Calculated properties

SiH3I (space group Pmn2_1), at 3 GPa
functional: rVV10
remark: without LO-TO splitting
highest optical phonon frequency at Γ: 2225 1/cm